First-principles data

Formula & Symmetry & System & Functional & Remark & Result \\
\hline
4H-SiC & #186 & (Sc$_{Si}$ + Be$_{Si}$) complex, 4H polytype, charge -1, on the Si site with 4 C at 1.88 to 1.89 Å, atom: Be with 4 C at 1.77 to 2.08 Å, part of the defect & r2SCAN & HSE06 may give another structure & ground-state Bader charge of Be 1.63 e \\
one extra Be atom in porous carbon-doped silicon oxide (SiCOH) with two methyl groups for each three Si & - & for q = +1, averaged over cells with only the lowest-energy site of each counted & r2SCAN & the glass is a bond-switching model & q$_{Bader}$(Be) 1.77 e; net magnetic moment (spin) 1 μ_B \\
NiSi2 & Fm-3m & Be migration by the interstitial mechanism & r2SCAN & - & QTAIM charge of Be in the ground-state configuration 1.59 e; local magnetic moment on Be in the most stable configuration 0 μ_B; defect-induced volume change upon relaxation, lowest-energy state 10.1 Å^3; closest Be-Si contact in the lowest-energy structure 2.11 angstrom; closest Be-Ni contact in the lowest-energy structure 2.35 angstrom \\
cubic HfN & #225 & Be$_{i}$ diffusion & r2SCAN & - & QTAIM charge of Be in the ground-state configuration -0.40 e; local magnetic moment on Be in the most stable configuration 0 μ_B; defect-induced volume change upon relaxation, lowest-energy state 16.1 Å^3; closest Be-N contact in the lowest-energy structure 1.55 angstrom \\
Mo2C & Pbcn & Be migration by the interstitial mechanism, axes a < c < b & r2SCAN & - & QTAIM charge of Be in the ground-state configuration 1.09 e; local magnetic moment on Be in the most stable configuration 0 μ_B; defect-induced volume change upon relaxation, lowest-energy state 7.0 Å^3; closest Be-C contact in the lowest-energy structure 1.98 angstrom; closest Be-Mo contact in the lowest-energy structure 2.19 angstrom \\
cubic RuAl & #221 & Be$_{Al}$ & r2SCAN & - & Be Bader charge 1.48 e; atomic magnetic moment of beryllium 0 μ_B; minimum Be-Ru distance 2.52 angstrom; minimum Be-Al distance 3.00 angstrom \\
cubic W & #223 & Be$_{i}$ diffusion & r2SCAN & - & QTAIM charge of Be in the ground-state configuration 1.19 e; local magnetic moment on Be in the most stable configuration 0 μ_B; defect-induced volume change upon relaxation, lowest-energy state 9.5 Å^3; closest Be-W contact in the lowest-energy structure 2.02 angstrom \\
cubic ZrN & #225 & Be$_{N}$ & r2SCAN & - & Be Bader charge -1.28 e; atomic magnetic moment of beryllium 0 μ_B; Ω$_{rel}$ 7.3 Å^3; minimum Be-Zr distance 2.34 angstrom \\